Computed values

[OFR2] SnHf2S2Se4 (space group P3m1): calculated E_gap = 0.55 eV
[PBEsol+D3] GeI3 (space group R-3), biaxially strained by +1.5% in the (10-10) plane: strain energy per atom = 1.436 meV/atom, half-trace of the in-plane stress tensor (compression negative) = 0.381 GPa
[LDA] Co4Al3Si (space group P4/mmm), at 2.5 GPa: average volume per atom = 10.6 Å³ per atom
[r2SCAN+rVV10] Ge2Bi2S2Te3 (space group R3m), +1.6% biaxial strain in (0001), no Poisson relaxation: average nearest-neighbor distance = 2.847 Å, min. S–1NN distance = 2.593 Å, longest S–X distance (X = first-shell neighbor) = 2.740 Å
[vdW-DF2] Ir2PtNi (space group Cmcm) (remark: doubtful: it includes the strain energy of another functional's geometry): ΔE (vs. I-4m2 phase) = 70.18 meV/atom
[mBEEF] gamma-manganese sulfide (space group P6_3mc), at a pressure of 1.5 GPa (remark: not the ground state): magnetization M = 2.50 μB per atom
[PET-OMat-S (machine-learned potential)] CoPb2 (space group C2/m): average volume per atom = 22.8 Å³ per atom
[HSE06] ScRuAl5 (space group P4/mmm): formation energy per atom = -0.61 eV/atom
[MACE-MPA-0+D3(BJ) (machine-learned potential)] CClF3 (chlorotrifluoromethane) (space group Cmc2_1), at a pressure of 4 GPa: lowest optical phonon frequency at Γ (imaginary shown as negative) = 73.24 1/cm
[r2SCAN] Sc3Ru2Ga (space group P4/mmm), +2% biaxial strain in the (001) plane: lattice parameter along the a axis = 3.324 Å, lattice constant c = 9.495 Å, D_calc = 6.437 g/cm3, average nearest-neighbor distance = 2.790 Å, min. Sc–1NN distance = 2.745 Å, longest Sc–X distance (X = first-shell neighbor) = 3.452 Å
[PBEsol] RbMgCrCl6 (space group P312), spins antiparallel between neighbouring (10-10) planes: average volume per atom = 27.5 Å³ per atom
[r2SCAN] CSe2 (carbon diselenide) (space group P-3m1): density of states N(E) averaged over approximately EF ± 0.4 eV = 0.537 states/eV per atom